a-InGaZnO<sub>4</sub> at a low density of 4.75 g/cm³, O atom (bonded to 1 Ga and 2 Zn; 2.66 Å from the defect) at an O vacancy (charge +2; the missing O was bonded to 1 In and 3 Zn; nearest metals In at 2.0 Å, Zn at 2.0 Å, Zn at 2.3 Å, Zn at 3.1 Å and Zn at 3.2 Å) by DFT-r2SCAN (remark: not checked against measurements; a learned potential made the glass; without the cell's charged background, about 0.2 eV higher per unit of positive charge; with the core hole its sign may differ) => initial-state O 1s core-level shift (CLS) from the mean O binding energy in the defect-free film 0.11 eV, defect-induced initial-state shift in the O 1s binding energy of the same atom 0.34 eV